At the HSE06 on r2SCAN+rVV10 geometries level, Hf0.5Zr0.5O2 + 9.38 at.% Mg (cation basis), orthorhombic Pbca, antipolar, with 4.69% of O sites empty to balance the dopant charge (0 GPa, Zr15Hf14Mg3O61 quasirandom supercell, single configuration) (remark: not checked against measurements) shows a highest occupied level relative to that of the polar Pca2_1 phase, aligned at the anions of -0.08 eV and a CBM position referenced to the CBM of the polar Pca21 phase, using anion alignment of -0.09 eV.
At the r2SCAN with semicore states level, an O atom (bonded to 2 In and 2 Ga at 1.90 to 2.30 Å) in InGaZnO4 quenched into the amorphous state at 270 K ps⁻¹ (undefected host, quenched structure no. 1) (remark: such values missed their lab check; a learned potential made the glass) shows a ¹⁷O quadrupolar coupling constant C_Q of 1.12 MHz.
At the DFT-r2SCAN level, Ta on Ni's site in NiAl (space group Pm-3m) (rich limits set by the pure elements or spontaneous vacancies, ignoring other compounds) (remark: not checked against measurements) shows a heat of solution of bulk tantalum at the Ni-rich limit of 3.02 eV and a heat of solution of bulk tantalum at the Al-rich limit of 1.96 eV.
According to B2GP-PLYP-D3(BJ)//ωB97X-D3(BJ), the gas-phase dissociative ionization e⁻ + AsMe2(NCO) → AsMe(NCO) + CH3⁺ + 2 e⁻ (remark: not checked against measurements) has a thermochemical reaction threshold ΔE(0 K) of 12.42 eV.